Computed values

## CaAg2GeS4 in I222, no. 23
PBEsol results
incompressibility: 49 GPa

## BaPdSn3, (100)-oriented film, thickness of about 10 Å, with substitution of the outermost Pd by Ni
HSE06 results
computed band gap Eg: 0.0 eV

## Rb3ErP2O8 in P-3m1
HSE06 results
computed HOMO-LUMO gap: 6.043 eV
largest local magnetic moment (spin contribution): 2.956 μB

## CaMnIrGe2 in I-4m2, (100) surface, 8.0 Å film
r2SCAN results
total magnetic moment per atom: 0.7 μB/atom

## D019 MoIr3, (0001) surface, 8.7 Å thick film
optB88-vdW results
remark: doubtful: it includes the strain energy of another functional's geometry
surface formation energy: 3.0 J m⁻²

## Ag4Zn3 in I4/mmm, no. 139, neutral missing Zn atom (next to 8 Ag and 4 Zn), 35 atoms per supercell
PBEsol results
density of states within about 0.4 eV of the Fermi energy: 0.272 states/eV per atom

## HfSn2SiO8 in I-4m2, no. 119, neutral missing Hf atom, 48 atoms per supercell
vdW-DF-cx results
total magnetic moment per cell: 4 μB
largest local magnetic moment (spin contribution): 0.417 μB

## La2SnPbO2 in P4mm, no. 99
rev-vdW-DF2 results
computed band gap Eg: 0.0 eV

## MnFe3 in I4/mmm, no. 139
PBEsol results
remark: doubtful
wavenumber of the lowest-lying optical phonon at the Brillouin zone centre (negative if imaginary): 204.1 cm^-1

## Zr6FeAl2 in P-62m, no. 189, neutral Al-on-Zr antisite (14-fold site), 27 atoms per supercell
PBEsol results
remark: doubtful: the result may have an error that comes from the set-up or the analysis
mean outward NN displacement Δr around the defect: 0.007 angstrom

## InGa3N3As in Cm, no. 8, (010) surface, 3.5 Å thick film
PBEsol results
computed band gap Eg: 2.0 eV

## ScSi2TaO8 in I-4, neutral O vacancy (site 1 of 2), 48-atom cell, from the pure elements
r2SCAN results
E_form: 6.1 eV